TiN(111) bearing a full monolayer of O on the next N sites, one third of them capped with H, vs. amorphous SiO₂ at 4.1 OH/nm², initial uptake of tricarbonyl(trimethylenemethane)ruthenium after the inhibitor butylphosphonic acid (100 Pa; a full layer wherever it stays), under 10 Pa of precursor | transition-state theory on optB88-vdW//r2SCAN+rVV10 (no better than guessing on published processes) (remark: r2SCAN+rVV10 missed its lab check on sticking probabilities; first steps on ideal surfaces, not a film's selectivity; one patch of a glass that a learned potential made; the limits are for a further step that takes 1 s or no time; the reference surface relaxed to a lower form; the slab has a lower form; this approach missed its lab check on selectivity; uptake on SiO2 may be too high; uptake on oxidised TiN is rough) | lower limit of log10 of the uptake rate on oxidised TiN over that on SiO2 (350 °C): 1.3 | upper limit of log10 of the uptake rate on oxidised TiN over that on SiO2 (350 °C): 3.2